DFT results

formula, space group, case, functional, remark, result
ZnO, P6_3mc, "sodium on the zinc sublattice at a threading edge dislocation with b = 1/3⟨11-20⟩, Burgers vector 1/3⟨11-20⟩, line along [0001], glide plane (1-100), core structure: 8 ring, one defect per 10.4 Å of line", r2SCAN, this method missed its lab check in Si, binding energy to the dislocation in charge state -1 (positive = attractive) 0.90 eV
AlAs, F-43m, "substitutional Be on the Al site at the As-core undissociated 60° dislocation, Burgers vector 1/2⟨110⟩, line along ⟨110⟩, glide plane (111), core structure: glide set, with a 5/7 ring and a single period, one defect per 16.1 Å of line", HSE06 on r2SCAN geometries, "the same calculation in r2SCAN missed its lab check in Si; includes the potential of a charged line, which depends on the cell", binding energy to the dislocation (positive = attractive) at a Fermi level 0.65 eV above the VBM 1.05 eV; binding energy to the dislocation (positive = attractive) at a Fermi level 1.65 eV above the VBM 0.03 eV
Si, Fd-3m, "substitutional Ru on the Si site at the 30° Shockley partial dislocation, Burgers vector 1/6⟨112⟩, line along ⟨110⟩, glide plane (111), core structure: glide set, with its core atoms paired along the line, one defect per 15.4 Å of line", HSE06 on r2SCAN geometries, the same calculation in r2SCAN missed its lab check, binding energy to the dislocation (positive = attractive) at a Fermi level 0.16 eV above the VBM 0.19 eV; binding energy to the dislocation (positive = attractive) at a Fermi level 1.11 eV above the VBM 0.55 eV
GaAs, F-43m, "Ni_Ga at the Ga core of the 90° Shockley partial dislocation, Burgers vector 1/6⟨112⟩, line along ⟨110⟩, glide plane (111), core structure: glide set, with the double-period reconstruction, one defect per 16.0 Å of line", r2SCAN, this method missed its lab check in Si, "segregation energy from the bulk (charge state -1) to the dislocation core (charge state 0), Fermi level at mid-gap, sign chosen so that positive means attraction 0.58 eV; binding energy to the dislocation in charge state 0 (positive = attractive) 0.76 eV"
InP, F-43m, "Ni_In at the In core of the 30° Shockley partial dislocation, Burgers vector 1/6⟨112⟩, line along ⟨110⟩, glide plane (111), core structure: glide set, with its core atoms paired along the line, one defect per 16.7 Å of line", HSE06 on r2SCAN geometries, the same calculation in r2SCAN missed its lab check in Si, "binding energy to the dislocation, positive if they attract, Fermi level 65% of the way up the gap, charge 0 at the core and -1 in the bulk 0.71 eV; binding energy to the dislocation in charge state 0 (positive = attractive) 1.37 eV"
Ge, Fd-3m, "Se_Ge at the perfect screw dislocation, Burgers vector 1/2⟨110⟩, line along ⟨110⟩, core structure: glide set, reconstructed with a double period, one defect per 16.1 Å of line", r2SCAN, "this method missed its lab check in Si; the clean core has a lower form, which was corrected for", binding energy to the dislocation in charge state 0 (positive = attractive) 1.52 eV
W, Im-3m, "Sc on W's site at the 1/2⟨111⟩ 71° mixed dislocation, Burgers vector 1/2⟨111⟩, line along ⟨111⟩, glide plane (110), one defect per 8.2 Å of line", PBEsol, the same calculation in r2SCAN missed its lab check, "segregation energy to the dislocation, sign chosen so that positive means attraction 0.71 eV"
SiC, F-43m, "iron on the silicon sublattice at the C-core 90° Shockley partial dislocation, Burgers vector 1/6⟨112⟩, line along ⟨110⟩, glide plane (111), core structure: glide set, with the double-period reconstruction, one defect per 12.3 Å of line", r2SCAN, this method missed its lab check in Si, "segregation energy from the bulk (charge state -1) to the dislocation core (charge state 0), Fermi level at mid-gap, sign chosen so that positive means attraction 1.39 eV; binding energy to the dislocation in charge state 0 (positive = attractive) 1.32 eV; binding energy to the dislocation in charge state -1 (positive = attractive) 0.85 eV"
C, Fd-3m, "H interstitial at the interstitial-type Frank partial dislocation, Burgers vector 1/3⟨111⟩, line along ⟨110⟩, fault plane (111), core structure: 5/7 ring, with every atom fourfold, one defect per 10.1 Å of line", HSE06 on r2SCAN geometries, the same calculation in r2SCAN missed its lab check in Si, binding energy to the dislocation (positive = attractive) at a Fermi level 0.15 eV above the VBM 3.07 eV; binding energy to the dislocation (positive = attractive) at a Fermi level 4.24 eV above the VBM 4.89 eV
AlSb, F-43m, "Cu on Al's site at the Al core of the 30° Shockley partial, Burgers vector 1/6⟨112⟩, line along ⟨110⟩, glide plane (111), core structure: glide set, with its core atoms paired along the line, one defect per 17.5 Å of line", HSE06 on r2SCAN geometries, the same calculation in r2SCAN missed its lab check in Si, binding energy to the dislocation (positive = attractive) at a Fermi level 0.28 eV above the VBM 1.32 eV; binding energy to the dislocation (positive = attractive) at a Fermi level 1.35 eV above the VBM -0.08 eV
AlN, P6_3mc, "O interstitial at the a+c mixed threading dislocation core, Burgers vector 1/3⟨11-23⟩, line along [0001], glide plane (1-100), lowest core structure found, one defect per 10.0 Å of line", r2SCAN, this method missed its lab check in Si; may not be converged with the cell's size, binding energy to the dislocation in charge state 0 (positive = attractive) 5.12 eV; binding energy to the dislocation in charge state +1 (positive = attractive) 5.40 eV; binding energy to the dislocation in charge state -1 (positive = attractive) 5.39 eV; binding energy to the dislocation in charge state -2 (positive = attractive) 5.66 eV
Ir, Fm-3m, "V on Ir's site at the 1/2⟨110⟩ 60° dislocation, Burgers vector 1/2⟨110⟩, line along ⟨110⟩, glide plane (111), one defect per 8.1 Å of line", PBEsol, the same calculation in r2SCAN missed its lab check in other metals, "segregation energy to the dislocation, sign chosen so that positive means attraction 0.24 eV"
GaSb, F-43m, "Ga vacancy at the Sb-core 90° Shockley partial, Burgers vector 1/6⟨112⟩, line along ⟨110⟩, glide plane (111), core structure: glide set, with the double-period reconstruction, one defect per 17.3 Å of line", HSE06 on r2SCAN geometries, "the same calculation in r2SCAN missed its lab check in Si; includes the potential of a charged line, which depends on the cell; an electronic state is unsure", binding energy to the dislocation (positive = attractive) at a Fermi level 0.1 eV above the VBM 1.23 eV; binding energy to the dislocation (positive = attractive) at a Fermi level 0.58 eV above the VBM 1.62 eV
GaP, F-43m, "Ni_Ga at the Ga core of the 90° Shockley partial dislocation, Burgers vector 1/6⟨112⟩, line along ⟨110⟩, glide plane (111), core structure: glide set, with the double-period reconstruction, one defect per 15.4 Å of line", dielectric-dependent r2SCAN hybrid on r2SCAN geometries, the same calculation in r2SCAN missed its lab check in Si, "segregation energy from the bulk (charge state -1) to the dislocation core (charge state 0), Fermi level at mid-gap, sign chosen so that positive means attraction 0.47 eV"
GaN, P6_3mc, "cobalt on the gallium sublattice at a threading edge dislocation with b = 1/3⟨11-20⟩, Burgers vector 1/3⟨11-20⟩, line along [0001], glide plane (1-100), core structure: 5/7 ring, one defect per 10.4 Å of line", HSE06 on r2SCAN geometries, the same calculation in r2SCAN missed its lab check in Si, "binding energy to the dislocation, positive if they attract, Fermi level 51% of the way up the gap, charge +1 at the core and -1 in the bulk 1.72 eV; binding energy to the dislocation in charge state +1 (positive = attractive) 3.43 eV; binding energy to the dislocation in charge state 0 (positive = attractive) 1.72 eV"
Nb, Im-3m, "Nb-site Ti impurity at the screw dislocation (b = 1/2⟨111⟩), Burgers vector 1/2⟨111⟩, line along ⟨111⟩, one defect per 8.5 Å of line", r2SCAN on PBEsol geometries, this method missed its lab check in other metals, "segregation energy to the dislocation, sign chosen so that positive means attraction 0.12 eV"
Ta, Im-3m, "Cl interstitial at the 1/2⟨111⟩ edge dislocation, Burgers vector 1/2⟨111⟩, line along ⟨112⟩, glide plane (110), one defect per 8.0 Å of line", RPBE on PBEsol geometries, the same calculation in r2SCAN missed its lab check, "segregation energy to the dislocation, sign chosen so that positive means attraction 1.46 eV"
AlP, F-43m, "Zn on Al's site at the P core of the 30° Shockley partial, Burgers vector 1/6⟨112⟩, line along ⟨110⟩, glide plane (111), core structure: glide set, with its core atoms paired along the line, one defect per 15.5 Å of line", r2SCAN, "this method missed its lab check in Si; includes the potential of a charged line, which depends on the cell", binding energy to the dislocation (positive = attractive) at a Fermi level 1.04 eV above the VBM 0.42 eV; binding energy to the dislocation (positive = attractive) at a Fermi level 1.38 eV above the VBM 0.42 eV
BAs, F-43m, "cadmium on the boron sublattice at the As-core 90° Shockley partial dislocation, Burgers vector 1/6⟨112⟩, line along ⟨110⟩, glide plane (111), core structure: glide set, with the double-period reconstruction, one defect per 13.5 Å of line", HSE06 on r2SCAN geometries, "the same calculation in r2SCAN missed its lab check in Si; includes the potential of a charged line, which depends on the cell", binding energy to the dislocation in charge state -1 (positive = attractive) 2.49 eV